Simulation summary

With DFT (PBEsol), we obtain for Al/Ta co-substituted rutile TiO2 (4 Al and 4 Ta per 8 f.u., each replacing one Ti) (lowest arrangement found, stress-free, space group P-421m, the ideal rutile cell's axes a ≤ b) (remark: not checked against measurements) a lattice constant a of 4.575 angstrom, a unit-cell dimension b of 4.575 angstrom, a c-axis lattice constant of 2.961 angstrom and a volume per f.u. of 30.98 Å^3.
Calculations on the reaction producing Si(OH)4 plus YF(OH)2(H2O) from Y(OH)2(OSi(OH)3)(H2O) and HF in aqueous medium (undissociated molecules at 1 mol/L in pure water, no explicit solvent) with ωB97M-V/SMD//B3LYP-D4 (remark: checked against only a few measurements; the continuum hydrates HF too weakly) yield a free-energy change ΔG from reactants to products at 25 °C of -46.4 kJ/mol and an electronic reaction energy of -28.9 kJ/mol.
Calculations on attack by HF2⁻(aq) on the SiON model cluster SiF3-OSi(NH2)3 with rupture of the Si–O bond (3 further explicit waters, etchant at 1 mol/L, associative path) with ωB97M-V/C-PCM//B3LYP-D4 (remark: this method missed its lab check) yield a TS4 Gibbs energy ΔG referenced to the separate reactants at 25 °C (Si–O bond rupture) of -13.3 kJ/mol, a free energy of the adduct INT4 relative to the isolated reactants at 25 °C of -27.0 kJ/mol, a Gibbs energy of the fifth transition state relative to the separated reactants (Si-F forms, 25 °C) of -9.7 kJ/mol, a G(fifth intermediate, adduct) − G(separated reactants) at 25 °C of -65.2 kJ/mol, a Gibbs energy of the sixth transition state relative to the separated reactants (4 H transfers, 25 °C) of -9.6 kJ/mol and a free-energy change for forming the sixth intermediate (adduct) from the separated reactants at 25 °C of -36.9 kJ/mol.
Calculations on Al/Co-terminated CoAl(110) with adsorbed CH3N with rev-vdW-DF2 yield a shortest N–Al bond length between adsorbate and surface of 1.86 angstrom, a shortest N–Co bond length between adsorbate and surface of 1.92 angstrom, a d(C–H) in the adsorbate of 1.10 angstrom and a d(C–N) in the adsorbate of 1.46 angstrom.